According to GGA-PBE, a neutral vacant W site (Va_W) in α-WSi2 (-2.4% biaxial strain in the (001) plane, 27-atom supercell) has an avg. 1NN radial relaxation around the defect (+ outward, − inward) of -0.044 Å and a max. displacement of host atoms of 0.064 Å.